Within DFT-HSE06, the H interstitial at the a-SiO$_{2}$/a-InGaZnO$_{4}$ interface, structural model 2 (0.4 Å from interface 2 in a-SiO$_{2}$, bonded to 1 O for q = +1 and to 1 Zn for q = -1) (remark: one site in one model; one charge is only metastable; its depth differs with its charge; this method missed its lab check) is found to have an E(+1/-1) − E$_{V}$, with E$_{V}$ of amorphous InGaZnO$_{4}$ of 3.38 eV, an E$_{C}$ − E$_{t}$ (+1/-1, a-InGaZnO$_{4}$) of -0.76 eV, an E(+1/-1) − E$_{V}$, with E$_{V}$ of amorphous SiO$_{2}$ of 4.13 eV and an E$_{C}$ − E$_{t}$ (+1/-1, a-SiO$_{2}$) of 3.34 eV.

Within DFT-r2SCAN, an O atom (bonded to 1 In and 3 Zn; 3.25 Å from the defect) at an O vacancy (charge 0; the missing O was bonded to 2 In and 2 Zn; nearest metals In at 1.4 Å, Zn at 2.2 Å, Zn at 2.6 Å, Zn at 2.6 Å and In at 2.7 Å) in amorphous indium gallium zinc oxide with an atomic ratio of In:Ga:Zn = 5:1:6 (remark: such values missed their lab check; a learned potential made the glass) is found to have a ¹⁷O C_Q of 3.07 MHz and an asymmetry η$_{Q}$ of the quadrupole coupling tensor of 0.34.

Within RPBE//rev-vdW-DF2, the dissociation of adsorbed CH$_{3}$CHCH$_{2}$ into adsorbed CH$_{2}$CHCH$_{2}$ and H on the Al/Rh-terminated RhAl(110) surface (remark: not checked against measurements) is found to have a ΔE$_{rxn}$ (species adsorbed separately) of 0.07 eV.

Within DFT-r2SCAN, a Mg–H defect pair (Mg$_{Si}$–H$_{i}$) in 4H-silicon carbide (4H polytype, charge 0, C1 but nearly Cs symmetry, local vibrational mode: the 2nd highest of 3, a bend or wag of H across its bond to C) is found to have a mode kinetic energy fraction on the defect H of 0.81, a fractional contribution to the mode kinetic energy from a C neighbour 1.08 Å away from the H of the defect of 0.14, a fractional contribution to the mode kinetic energy from a Mg neighbour 1.74 Å away from the H of the defect of 0.03 and an angle of the mode eigenvector to the crystallographic c axis at the defect's hydrogen atom of 67 degrees.

the gas-phase dissociative ionization e⁻ + SeS2 → SeS⁺ + S + 2 e⁻ was studied in B2GP-PLYP-D3(BJ)//ωB97X-D3(BJ) (remark: not checked against measurements), where its minimum energy thermochemically required for the reaction at 0 K equals 11.14 eV.

Co at the Σ5 [001] symmetric tilt grain boundary with (210) boundary plane in fcc Cu (GB solute coverage = 1.17 atoms nm⁻²) was studied in DFT-r2SCAN (remark: this method missed its lab check; the solute's site lies off the boundary plane), where its ΔE$_{seg}$ of the lowest-energy segregation site vs. the most stable bulk Cu site (negative = favourable) equals -0.01 eV.

(cyclopentadienyl)tris(dimethylamido)hafnium adsorbed on a full inhibitor layer of butanoic acid (bound by nPrCOOH → C4H7O* + O* + ½ H2; 4.0 per nm²) on bare W(110) (1.48 nm² cell, gas at 10 Pa) was studied in transition-state theory on r²SCAN+rVV10 (remark: not checked against measurements; with estimated vibrations), where its log10(equilibrium coverage) of the molecularly adsorbed species at 250 °C, as a fraction of sites and with reactions neglected equals -6.1.

Within DFT-r2SCAN, an O vacancy with added 2 H near the interface of SiO2 on the polar faces of 4H-SiC (a-SiO$_{2}$, 0.9 Å from interface 1 with the Si-terminated (0001) face of 4H-SiC) (remark: one site in one model; not checked against measurements) is found to have a ΔE$_{r}$ for passivation at E$_{F}$ = (E$_{c}$ + E$_{v}$)/2 of 4H-SiC (atoms exchanged with H$_{2}$ molecules, negative = exothermic) of -0.07 eV.

Within r²SCAN ΔSCF, an O atom (neighbours Ga at 1.80 Å (which has 4 O), Zn at 1.91 Å (4 O), In at 2.19 Å (5 O); 2.47 Å from the defect) at interstitial H (charge -1; as H on metal; nearest metals In at 1.8 Å, Zn at 2.0 Å, In at 2.8 Å, In at 2.9 Å and Ga at 2.9 Å) in amorphous indium gallium zinc oxide with an atomic ratio of In:Ga:Zn = 2:1:1 (remark: not checked against measurements; a learned potential made the glass; usually not the lowest form at this charge; without the cell's charged background, about 0.2 eV higher per unit of positive charge) is found to have an O 1s core-level shift (CLS) from the mean O binding energy in the pristine film of -0.39 eV.

A C atom (in C2H6NSi; bonded to 3 H and N) of the adsorbed product of the step O-SiH(NMe2)2* → O-SiH(NMeCH2)* + HNMe2 (earlier: SiH(NMe2)3 binds at O-H and loses NMe2 as HNMe2) on amorphous SiO2 with 4.1 OH per nm² (coverage 0.69 per nm²) was studied in HSE06 ΔSCF on r²SCAN+rVV10 geometries (remark: not checked against measurements; one small patch, and a learned potential made the glass; the surface is metastable, as it has a lower form; the product may have lower forms), where its C 1s binding energy shift with respect to C bound to 3 H and one N in gaseous tris(dimethylamino)silane equals 0.29 eV.

Within LAK ΔSCF on r²SCAN geometries, an O atom (of a hydroxyl; neighbours Zn at 2.03 Å (which has 4 O), Zn at 2.05 Å (4 O), In at 2.47 Å (6 O); H at 0.968 Å; 0.97 Å from the defect) at interstitial H (charge +1; as a hydroxyl; nearest metals Zn at 2.5 Å, Zn at 2.5 Å, In at 2.8 Å, Zn at 3.4 Å and In at 3.5 Å) in low-density amorphous InGaZnO$_{4}$ (5.53 g/cm³) (remark: a learned potential made the glass; without the cell's charged background, about 0.2 eV higher per unit of positive charge) is found to have an O 1s core-level shift (CLS) from the mean O binding energy in the pristine film of 1.81 eV.

Hf-substituted wurtzite GaN (cation-site fraction 12.5%) with compensating cation vacancies (cation-site fraction 4.17%) (σ = 0, monodomain, single SQS configuration, Ga$_{40}$Hf$_{6}$N$_{48}$) was studied in DFT (LDA) (remark: the same calculation in r2SCAN+rVV10 missed its lab check), where its piezoelectric charge constant d33 equals 6.7 pm/V, its piezoelectric charge constant d31 equals -2.6 pm/V, its piezoelectric charge constant d15 equals -3.3 pm/V and its clamped-film piezoelectric coefficient d33,f along c equals 4.81 pm/V.

the gas-phase reaction Ti(iBu)(OMe)3 → Ti(OMe)3 + iBu was studied in r²SCAN-D4//PBE0-D3(BJ), where its bond dissociation enthalpy at 298 K equals 225.5 kJ/mol.

Within r²SCAN+rVV10, the reaction Hf-O + CH3OH → Hf-OCH3 + H-O of one molecule with one Hf-O bond in HfO$_{2}$ (amorphous) (one representative bond of length 2.17 Å between the attacked Hf (bound to 7 O) and the departing O (bound to 4 Hf, at 101°, 106° and 130° to the bond)) (remark: barely checked against measurements; a learned potential made the glass; probably about 0.2 eV too low, to judge by coupled cluster on molecules; the search is unsure in glasses with a metal; the attacked bond doesn't fully break; a higher saddle may lie on the way) is found to have an E$_{TS}$ (vs. free gas + empty glass) of 3.25 eV.

A Zn atom (neighbours O at 1.88, 1.97 and 2.01 Å; nearest metal Zn at 2.81 Å; 1.7 Å from the defect) at an O vacancy (charge +1; the missing O was bonded to 1 Ga and 3 Zn; nearest metals Zn at 1.6 Å, Zn at 1.7 Å, Zn at 2.4 Å, Ga at 3.1 Å and Ga at 3.3 Å) in amorphous Ga-Zn oxide (Ga:Zn = 1:1) was studied in LAK on r²SCAN geometries (remark: a learned potential made the glass; this form is never the stable one in HSE06), where its s-channel spin population in the atom's projector augmented-wave sphere equals 0.064 electrons, its p-orbital spin population in the atom's PAW sphere equals 0.064 electrons and its d-projected spin population within the atomic PAW sphere equals 0.005 electrons.

Within optB88-vdW//r²SCAN+rVV10, the reaction [C4H12NSi]* + Mo(C6H6)2 → [C4H12NSi]Mo(C6H6)* + C6H6 at a full inhibitor layer of bis(dimethylamino)dimethylsilane (bound by SiMe2(NMe2)2 + H* → SiC4H12N* + C2H7N; 1.8 per nm²), less one molecule per cell, on amorphous Al2O3 with 7.2 OH per nm² (1.11 nm² cell) (remark: not checked against measurements; a structure isn't fully relaxed; one patch of a glass that a learned potential made; the slab has a lower form) is found to have a reaction energy from the separated reactants to the separated products of 1.44 eV.